DFT results

With LAK, we obtain for HfSnO4 (P-4m2) (remark: doubtful: it includes the strain energy of another functional's geometry) a formation energy of -2.86 eV atom⁻¹. With DFT-PBEsol, we obtain for Fe4SnGe7 (Amm2) ((100) in-plane biaxial strain of +1%) a computed bandgap energy of 0.00 eV. With MACE-MPA-0 (machine-learned potential), we obtain for CuAu-ordered GaAlAs2 (P-4m2) (remark: without LO-TO splitting) a highest phonon wavenumber at q = 0 (without LO–TO splitting) of 331 cm-1. With DFT (LDA), we obtain for VZrS2Te2 (P-6m2) a total magnetic moment per atom of 0.00 μ_B/atom. With DFT-PBE, we obtain for GeSi3 (R3m) a lowest Γ-point phonon frequency excluding acoustic modes (imaginary reported as negative) of 94.10 cm-1. Calculations on WMo2ReS8 (Imm2) (+1.6% biaxial strain in the (010) plane) with PBE+D3(BJ) (remark: doubtful) yield a near-Fermi-level density of states (DOS, window half-width ≈ 0.4 eV) of 0.257 states/eV per atom. Calculations on Ge3Si3N8 (P-6) ((0001) in-plane biaxial strain of +1.2%) with DFT-PBEsol yield an εzz (z normal to the (0001) plane) of -0.489 %. With vdW-DF-cx, we obtain for La2YLuO6 (Pm) ((100) in-plane biaxial strain of +1.6%) a computed minimum vertical band gap of 4.035 eV. Calculations on PbSi4Ge5 (I-4m2) with SevenNet-0 (machine-learned potential) yield a cell volume per atom of 24.1 Å3/atom. Calculations on a sheet of NbSSe with DFT-PBE yield a lowest Γ-point phonon frequency excluding acoustic modes (imaginary reported as negative) of 152.1 cm-1. Calculations on Mn2CoFe (P4/mmm) with DFT (LDA) yield a total magnetic moment per atom of 1.64 μ_B/atom. Calculations on Al4AsP3 (P-43m) with DFT-HSE06 yield a computed bandgap energy of 2.00 eV.